Computed values

Q: What does PBEsol on HSE06 geometries give for a carbon interstitial defect in zinc-blende gallium arsenide (charge 0, spin 1, about Cs symmetry, nucleus: As with 4 Ga at 2.42 to 2.46 Å, 4.91 Å from the atom with the most spin, mean of 2 alike)?
A: The eQV_zz/h at the ⁷⁵As nucleus is 14.7 MHz and the local spin population from Voronoi analysis is 0.035 electrons.